## aqueous [Pb(C6H4O7)(H2O)]²⁻ ion, distorted seesaw, singlet, ligand bound by 1 alcohol O and 2 carboxyl O; ligand, in any protonation state: citrate
ωB97M-V/SMD//B3LYP-D4 with no outer waters results
Pb–O Wiberg bond order to the ligand's alcohol group: 0.52
min. Wiberg BO for Pb–O(carboxyl): 0.26
Pb–O(ligand carboxyl) Wiberg bond order (max.): 0.35
lead–water Wiberg bond order (WBO): 0.16